First-principles data

* fluorine-on-oxygen substitutional defect in InGaZnO4 (amorphous, low density, 5.24 g/cm³), O site originally coordinated by two Ga at 1.86 and 1.88 Å and one Zn at 2.04 Å: hybrid DFT (HSE06) (remark: a learned potential made the glass; not checked against measurements; one site in one model; a lower form exists) Fermi level, counted upwards from the conduction band minimum, at which the ion takes two electrons and parts into a neutral O vacancy and a distant ion (charge +1) 0.63 eV